Within MACE-MPA-0 (machine-learned potential), Fe substituting for Mo in Mo2Ga2C in P63/mmc (1 in 16) is found to have an energy of substitution of 0.59 eV. Se-site Bi (Bi_{Se}) (site 6 of 9) in Ti2Sn3SSe9 in P1, #1 (on 1 of 18 sublattice sites) was studied in PET-OMAD-S (machine-learned potential) (remark: doubtful: it includes the strain energy of another functional's geometry), where its energy of substitution equals 0.14 eV. Within HSE06, Sn-site Cd (Cd_{Sn}) in Ni2SnAs in Pmmn, #59 (on 1 of 8 sublattice sites) is found to have an energy of substitution of 0.64 eV. C substituting for N (site 5 of 8) in YSc4In3N8 in Pm (1 in 16) was studied in r2SCAN, where its energy of substitution equals 3.61 eV.